Calculated properties

With hybrid DFT (HSE06), we obtain for a neutral Rh vacancy in ScRh3B (Pm-3m) (35-atom cell) an electronic DOS in a window of about ±0.4 eV centered on the Fermi energy of 0.359 states/eV per atom.

With DFT (PBEsol), we obtain for ZrTiB (No. 8) an electronic DOS in a window of about ±0.4 eV centered on the Fermi energy of 0.820 states/eV per atom, a Voigt–Reuss–Hill shear modulus of 76.96 GPa, a polycrystalline Young's modulus (Hill) of 194.9 GPa, a highest zone-center phonon frequency of the computed cell of 722.7 cm^-1, an energy of mixing ΔE_mix (reference states: Zr₂B and Ti₂B, both in space group C2/m) of 52.03 meV per atom and a Poisson's ratio (Hill) of 0.266.